## 4H-SiC (P63mc), B migration by the interstitial mechanism, path: the lowest for long-range travel within one plane, charge +3
DFT-r2SCAN results
remark: a rival form or path lies close; not checked against measurements
ΔP_min, lowest principal value of the transition-state elastic dipole tensor less the orientational average of the ground-state one (P > 0 for expansion): -1.0 eV
middle eigenvalue of ΔP = P_saddle − ⟨P_ground state⟩, with ⟨ ⟩ the average over orientations (positive for lattice expansion): 6.2 eV
highest principal value of the activation elastic dipole tensor (saddle point minus orientation-averaged ground state, positive for expansion): 11.2 eV